crystal & space group & case & experiment & functional & remark & calculated band gap [eV] \\
\hline
Ge$_2$P$_2$Te$_5$ & P$\bar{3}$m1 & constrained to the Ge$_2$As$_2$Te$_5$ lattice & - & HISS & - & 0.50 \\
Zr$_3$NbGa$_2$N$_2$ (zirconium niobium gallium nitride) & P3m1 & constrained to the Ti$_3$NbGa$_2$N$_2$ lattice & - & GGA-PBEsol & - & 0.00 \\
ordered Mg$_{0.5}$Cd$_{0.5}$Pd & Fm$\bar{3}$m & constrained to the MgPd$_2$Cu lattice & - & HSE & - & 0.00 \\
BaCaAg$_2$P$_2$ (barium calcium silver phosphide) & P$\bar{3}$m1 & - & - & HISS & - & 0.77 \\
Sc3As2 & R-3m & - & - & HSE12s & - & 0.00 \\
Hf2Mo2CN2 & Imm2 & - & - & HISS & - & 0.00 \\
AgMg2GaTe4 & I-42m & - & - & GW (G₀W₀@r2SCAN) & - & 2.49 \\
YBiSe2F2 & Pm & - & - & LDA & - & 1.66 \\
hexagonal mercury(II) oxide & - & - & HgO (Pnma): band gap = 2.15 eV (300 K) & rev-vdW-DF2 & doubtful & 1.08 \\
La$_2$RuP (lanthanum ruthenium phosphide) & Amm2 & - & - & PBEsol+DMFT & - & 0.00 \\
Ca2Ta2O7 & Fd-3m & - & - & HISS+SOC & - & 4.49 \\
BeZnPb$_2$N$_4$ (beryllium zinc lead nitride) & I$\bar{4}$ & - & - & HSE & - & 0.41 \\
Ni-Cu-Al compound Ni$_2$Cu$_2$Al & I4/mmm & biaxial ε$_∥$ = -2%, (001) plane & - & HSE & doubtful: it relaxed to a cell whose proportions differ from the given one's by over 8% & 0.00 \\
Cs$_2$ZnCl$_4$F & P4/mmm & - & - & r²SCAN & - & 0.00 \\
Sc-Zn-Ga compound Sc$_3$Zn$_2$Ga & P$\bar{3}$m1 & biaxial ε$_∥$ = +0.8%, (0001) plane & - & LDA & - & 0.00 \\
Na2SnZrSe4 & P2/m & - & - & HSE & - & 0.19 \\
AgAl5 & P-3m1 & - & - & r²SCAN & - & 0.00 \\
KBeP (potassium beryllium phosphide) & P$\bar{6}$m2 & - & - & r²SCAN & - & 1.43 \\
Ag$_2$AuTlTiS$_4$ & P$\bar{4}$2m & - & - & GW (G₀W₀@r2SCAN) & - & 2.29 \\
Rb$_2$Po & I4/mmm & - & - & LDA & - & 1.36 \\
B3N2P & I-4m2 & -0.8% uniaxial strain along [110] & - & HSE & - & 2.11 \\
InAlPAs & P3m1 & ε_[1$\bar{1}$00] = -4.5%, uniaxial & - & r²SCAN & - & 1.31 \\
Pd$_3$Ir$_3$GeSi$_2$ & P$\bar{6}$ & constrained to the Pd$_3$Ni$_3$GeSi$_2$ lattice & - & LDA & - & 0.00 \\
In2O3 & C2/m & - & In2O3 (bixbyite, Ia-3): band gap = 2.9 eV (direct) & HSE & - & 2.05 \\
SrNi$_2$Si$_2$ (strontium nickel silicide) & I4/mmm & - & - & GGA-PBEsol & - & 0.00 \\
ordered Mg$_{0.5}$Zn$_{0.5}$Se & P$\bar{4}$m2 & - & - & HSE03 & - & 2.66 \\
KGaSe$_2$ (potassium gallium selenide) & I$\bar{4}$2d & - & - & B1WC & - & 2.79 \\
Ta$_2$Ti$_3$N$_5$ (tantalum titanium nitride) & P$\bar{6}$m2 & - & - & HSE & - & 0.00 \\
V-Co-Al compound VCo$_3$Al$_2$ & P4/mmm & ε_[001] = +2.4%, uniaxial & - & LDA (VWN) & - & 0.00 \\
double perovskite MgLa$_2$GeO$_6$ & - & ε_[11$\bar{2}$0] = +1%, uniaxial & - & HSE & doubtful: the cells may differ in a second way, such as a distortion that only some of them made, so their differences needn't come from the stated change & 5.43 \\
K$_2$BaSnI$_6$ (potassium barium tin iodide) & R3 & ε_[11$\bar{2}$0] = -1.6%, uniaxial & - & r²SCAN & - & 3.20 \\
yttrium oxybromide & R$\bar{3}$m & - & - & DSH & - & 6.20 \\